Computed values

- orthorhombic Ac2BiO2 (Cmce), temperature: 300, bands: hse06: Boltzmann transport at a constant relaxation time (r²SCAN's bands fitted to HSE06's, with spin-orbit coupling) thermopower of the undoped material at 300 K 250 μV/K
- trigonal HfMoTeSe3 (P-3m1), temperature: 300, bands: hse06: Boltzmann transport at a constant relaxation time (r²SCAN's bands fitted to HSE06's, with spin-orbit coupling) thermopower of the undoped material at 300 K -67 μV/K